Computed values

InAlSb2 [Cm, monoclinic] / PBEsol / lattice parameter a: 6.342 angstrom / lattice constant b: 5.688 angstrom / lattice parameter c: 6.265 angstrom / mass density: 6.449 g/cm³ / average nearest-neighbor distance: 2.831 angstrom / β (conventional cell): 118.6 deg